| formula | symmetry | case | lab value | functional | remark | result |
|---|---|---|---|---|---|---|
| LaPt₅As | P4/mmm | - | - | PET-OMat-S (machine-learned potential) | - | shear modulus (Hill average) 35.36 GPa; Young's modulus (Hill average) 98.39 GPa; elastic constant C11 195.2 GPa; elastic constant C12 139.6 GPa; elastic constant C13 124.6 GPa; elastic constant C33 193.1 GPa |
| La₃CP | Cmcm | - | - | PET-OMAD-S (machine-learned potential) | - | shear modulus (Hill average) 35.75 GPa; Young's modulus (Hill average) 91.60 GPa; Poisson's ratio (Hill average) 0.281; longitudinal speed of sound in a polycrystal 4.218 km/s; transverse speed of sound in a polycrystal 2.328 km/s; elastic Debye temperature 271.0 K |
| Fr3Cs2AgSbP | R3m | - | - | PET-MAD-S 1.6 (machine-learned potential) | - | shear modulus (Hill average) 2.42 GPa; Young's modulus (Hill average) 6.93 GPa; elastic constant C11 25.27 GPa; elastic constant C12 19.53 GPa; elastic constant C13 7.17 GPa; elastic constant C33 31.52 GPa |
| TaNbFe | Fmmm | - | - | SevenNet-l3i5 (machine-learned potential) | - | shear modulus (Hill average) 16.59 GPa; Young's modulus (Hill average) 48.32 GPa; Poisson's ratio (Hill average) 0.456; longitudinal speed of sound in a polycrystal 4.229 km/s; transverse speed of sound in a polycrystal 1.204 km/s; elastic Debye temperature 162.4 K |
| Mn₂ZnC | R3̄m | - | - | PET-OMat-S (machine-learned potential) | - | shear modulus (Hill average) 69.95 GPa; Young's modulus (Hill average) 181.8 GPa; elastic constant C11 265.7 GPa; elastic constant C12 91.10 GPa; elastic constant C13 103.1 GPa; elastic constant C33 236.1 GPa |
| ScAl3N4 | R3m | - | - | DFT-PBEsol | - | shear modulus (Hill average) 59.86 GPa; Young's modulus (Hill average) 161.8 GPa; elastic constant C11 324.8 GPa; elastic constant C12 120.5 GPa; elastic constant C13 89.18 GPa |
| Ru2Al3Ga | C2 | - | - | PET-OMat-S (machine-learned potential) | - | shear modulus (Hill average) 86.57 GPa; Young's modulus (Hill average) 220.2 GPa; Poisson's ratio (Hill average) 0.272; longitudinal speed of sound in a polycrystal 6.326 km/s; transverse speed of sound in a polycrystal 3.541 km/s; elastic Debye temperature 485.2 K |
| Ag2Cu5 | C2/c | - | - | SevenNet-l3i5 (machine-learned potential) | - | shear modulus (Hill average) 29.01 GPa; Young's modulus (Hill average) 80.87 GPa; Poisson's ratio (Hill average) 0.394; longitudinal speed of sound in a polycrystal 4.227 km/s; transverse speed of sound in a polycrystal 1.768 km/s; elastic Debye temperature 249.2 K |
| Fe₃Co₄Pt₃ | P3m1 | - | - | EAM (force field) | - | shear modulus (Hill average) 49.86 GPa; Young's modulus (Hill average) 136.9 GPa; elastic constant C11 245.9 GPa; elastic constant C12 171.4 GPa; elastic constant C13 127.4 GPa; elastic constant C33 276.7 GPa |
| HfMnGa | I4mm | - | - | MACE-MPA-0 (machine-learned potential) | doubtful: it relaxed to a cell whose proportions differ from the given one's by over 8% | shear modulus (Hill average) 43.48 GPa; Young's modulus (Hill average) 110.1 GPa; elastic constant C11 115.7 GPa; elastic constant C12 54.06 GPa; elastic constant C13 65.51 GPa; elastic constant C33 105.6 GPa |
| NbCu₂Al | Fm3̄m | - | - | PET-OMat-S (machine-learned potential) | - | shear modulus (Hill average) 34.45 GPa; Young's modulus (Hill average) 95.90 GPa; elastic constant C11 163.1 GPa; elastic constant C12 139.8 GPa; elastic constant C44 68.28 GPa; Poisson's ratio (Hill average) 0.392 |
| CdGeBr₄ | C2/m | - | - | r2SCAN+rVV10 | - | shear modulus (Hill average) 9.90 GPa; Young's modulus (Hill average) 25.47 GPa; Poisson's ratio (Hill average) 0.286 |
| SC16 aluminum arsenide | - | at the lattice parameters of GaAs | unstrained AlAs (F-43m): shear modulus = 42.4 GPa, Young's modulus = 116 GPa | DFT-r2SCAN | - | shear modulus (Hill average) 50.61 GPa; Young's modulus (Hill average) 123.8 GPa; elastic constant C11 139.3 GPa; elastic constant C12 42.11 GPa; elastic constant C44 51.98 GPa |
| BaNaNiF₆ | C2 | - | - | MACE-MPA-0 (machine-learned potential) | doubtful | shear modulus (Hill average) 17.43 GPa; Young's modulus (Hill average) 45.69 GPa; Poisson's ratio (Hill average) 0.311; longitudinal speed of sound in a polycrystal 4.182 km/s; transverse speed of sound in a polycrystal 2.192 km/s; elastic Debye temperature 284.2 K |
| In2GaAlAs4 | P3m1 | - | - | PET-OMAD-S (machine-learned potential) | - | shear modulus (Hill average) 28.95 GPa; Young's modulus (Hill average) 74.63 GPa; elastic constant C11 99.34 GPa; elastic constant C12 43.74 GPa; elastic constant C13 31.20 GPa; elastic constant C33 119.4 GPa |
| ordered Cd₀.₆Mg₀.₄S₀.₂Se₀.₈ | R3m | - | - | MACE-MPA-0 (machine-learned potential) | - | shear modulus (Hill average) 15.06 GPa; Young's modulus (Hill average) 40.57 GPa; elastic constant C11 69.94 GPa; elastic constant C12 34.36 GPa; elastic constant C13 29.12 GPa; elastic constant C33 73.82 GPa |
| Hf₂VIn | P4/mmm | - | - | MACE-MPA-0 (machine-learned potential) | - | shear modulus (Hill average) 52.57 GPa; Young's modulus (Hill average) 136.9 GPa; elastic constant C11 173.2 GPa; elastic constant C12 72.70 GPa; elastic constant C13 96.07 GPa; elastic constant C33 163.0 GPa |
| Hf6MoSi | Pm-3 | - | - | PET-OMAD-S (machine-learned potential) | - | shear modulus (Hill average) 32.60 GPa; Young's modulus (Hill average) 89.47 GPa; elastic constant C11 181.7 GPa; elastic constant C12 84.44 GPa; elastic constant C44 24.81 GPa; Poisson's ratio (Hill average) 0.372 |
| Mn₃FePd₂ | P4/mmm | - | - | MACE-MPA-0 (machine-learned potential) | - | shear modulus (Hill average) 61.65 GPa; Young's modulus (Hill average) 160.8 GPa; elastic constant C11 190.0 GPa; elastic constant C12 91.04 GPa; elastic constant C13 123.5 GPa; elastic constant C33 182.8 GPa |
| RuZn₂Cu₄ | R3m | - | - | PET-OMat-S (machine-learned potential) | - | shear modulus (Hill average) 46.36 GPa; Young's modulus (Hill average) 124.7 GPa; elastic constant C11 224.4 GPa; elastic constant C12 107.4 GPa; elastic constant C13 85.04 GPa; elastic constant C33 209.0 GPa |
| Ba₆SnO₈ | Fm3̄m | - | - | SevenNet-0 (machine-learned potential) | - | shear modulus (Hill average) 35.63 GPa; Young's modulus (Hill average) 90.94 GPa; elastic constant C11 115.9 GPa; elastic constant C12 43.67 GPa; elastic constant C44 35.31 GPa; Poisson's ratio (Hill average) 0.276 |
| Al₂SSeTe | P1 | ordered, space group P1, 62% unlike pairs | - | PET-OMat-S (machine-learned potential) | - | shear modulus (Hill average) 17.15 GPa; Young's modulus (Hill average) 41.91 GPa; highest zone-centre vibration of the computed cell 413.0 cm⁻¹; energy relative to the Cm order -10.89 meV/atom; Poisson's ratio (Hill average) 0.222; longitudinal speed of sound in a polycrystal 3.683 km/s |
| Fe₄CoMn₃ | P4/mmm | - | - | PET-OMat-S (machine-learned potential) | - | shear modulus (Hill average) 86.81 GPa; Young's modulus (Hill average) 203.1 GPa; elastic constant C11 269.4 GPa; elastic constant C12 -3.19 GPa; elastic constant C13 63.20 GPa; elastic constant C33 146.7 GPa |
| GaBSi4Sb2 | I-4 | - | - | PET-MAD-S 1.6 (machine-learned potential) | - | shear modulus (Hill average) 50.52 GPa; Young's modulus (Hill average) 125.3 GPa; elastic constant C11 128.8 GPa; elastic constant C12 54.85 GPa; elastic constant C13 56.41 GPa; elastic constant C33 129.6 GPa |
| Ti₅CuAl₄ | P4/mmm | - | - | SevenNet-l3i5 (machine-learned potential) | - | shear modulus (Hill average) 38.45 GPa; Young's modulus (Hill average) 103.1 GPa; elastic constant C11 148.4 GPa; elastic constant C12 83.26 GPa; elastic constant C13 92.39 GPa; elastic constant C33 136.7 GPa |
| ScTiGeN | P3̄m1 | - | - | PET-MAD-S 1.6 (machine-learned potential) | - | shear modulus (Hill average) 101.7 GPa; Young's modulus (Hill average) 244.9 GPa; elastic constant C11 241.2 GPa; elastic constant C12 71.25 GPa; elastic constant C13 85.28 GPa; elastic constant C33 279.7 GPa |
| PdNi2AgIn6 | Pm | - | - | SevenNet-0 (machine-learned potential) | - | shear modulus (Hill average) 13.49 GPa; Young's modulus (Hill average) 38.27 GPa; Poisson's ratio (Hill average) 0.418; longitudinal speed of sound in a polycrystal 3.370 km/s; transverse speed of sound in a polycrystal 1.262 km/s; elastic Debye temperature 157.1 K |
| NaLiZnS₂ | P3m1 | - | - | PET-OMat-S (machine-learned potential) | - | shear modulus (Hill average) 22.90 GPa; Young's modulus (Hill average) 57.65 GPa; Poisson's ratio (Hill average) 0.259; longitudinal speed of sound in a polycrystal 4.990 km/s; transverse speed of sound in a polycrystal 2.848 km/s; elastic Debye temperature 354.7 K |
| ordered Zr₀.₅Ti₀.₅Pt₅P | I4/mmm | - | - | PET-MAD-S 1.6 (machine-learned potential) | - | shear modulus (Hill average) 68.28 GPa; Young's modulus (Hill average) 183.4 GPa; elastic constant C11 323.6 GPa; elastic constant C12 118.2 GPa; elastic constant C13 137.6 GPa; elastic constant C33 319.7 GPa |
| La4AlSbSe2 | P2/m | - | - | SevenNet-l3i5 (machine-learned potential) | - | shear modulus (Hill average) 23.48 GPa; Young's modulus (Hill average) 61.63 GPa; Poisson's ratio (Hill average) 0.312; longitudinal speed of sound in a polycrystal 3.898 km/s; transverse speed of sound in a polycrystal 2.036 km/s; elastic Debye temperature 214.5 K |
| Ni₇Ag | Fmm2 | - | - | EAM (force field) | - | shear modulus (Hill average) 57.91 GPa; Young's modulus (Hill average) 152.2 GPa; Poisson's ratio (Hill average) 0.314; longitudinal speed of sound in a polycrystal 4.870 km/s; transverse speed of sound in a polycrystal 2.534 km/s; elastic Debye temperature 369.4 K |
| Ga₃Al₃P₄As₂ | P3m1 | - | - | PET-OMAD-S (machine-learned potential) | - | shear modulus (Hill average) 41.10 GPa; Young's modulus (Hill average) 104.3 GPa; elastic constant C11 138.6 GPa; elastic constant C12 48.34 GPa; elastic constant C13 38.92 GPa; elastic constant C33 147.2 GPa |